Simulation summary

According to vdW-DF-C09, Ir3Cr (0001) in P63/mmc (slab thickness = 6.4 Å) (remark: doubtful: it includes the strain energy of another functional's geometry) has a surface energy σ of 3.52 J/m^2. At the DFT (PBEsol) level, Cu5Pt (001) in P2/m (slab thickness = 18.7 Å) shows a surface energy σ of 1.76 J/m^2. At the r2SCAN+rVV10 level, the (110) surface of Sc3CoIn2 in P4/mmm (4.5 Å film) shows a surface energy σ of 1.44 J/m^2. According to SevenNet-0 (machine-learned potential), Ni4Pt3Fe (010) in Immm (slab thickness = 9.4 Å) has a surface energy σ of 1.68 J/m^2. According to r2SCAN meta-GGA, Zn2CdS3 (010) in Cc (slab thickness = 5.9 Å) has a surface energy σ of 0.54 J/m^2. At the r2SCAN+SOC level, the (100) surface of Nb5In2 in C2/m (9.9 Å film) (remark: doubtful: it includes the strain energy of another functional's geometry) shows a surface energy σ of 2.00 J/m^2. According to optB86b-vdW, AlFe2W (110) in P4/mmm (slab thickness = 8.1 Å) (remark: doubtful: it includes the strain energy of another functional's geometry) has a surface energy σ of 2.72 J/m^2. According to r2SCAN+SOC, the (100) surface of BaCa in P4/nmm (9.3 Å film) (remark: doubtful: it includes the strain energy of another functional's geometry) has a surface energy σ of 0.41 J/m^2. According to PET-OMat-S+D3(BJ) (machine-learned potential), Zn3Mg2S5 (100) in Imm2 (slab thickness = 7.7 Å) has a surface energy σ of 0.71 J/m^2. At the HSE12s level, AgMgBa (100) in P4/nmm (slab thickness = 7.0 Å) (remark: doubtful: it includes the strain energy of another functional's geometry) shows a surface energy σ of 0.50 J/m^2. At the HISS level, Sc4Y (110) in I4/mmm (slab thickness = 4.7 Å) (remark: doubtful: it includes the strain energy of another functional's geometry) shows a surface energy σ of 0.99 J/m^2. At the r2SCAN+SOC level, L12 Rh3Ta (111) (slab thickness = 8.9 Å) shows a surface energy σ of 2.61 J/m^2.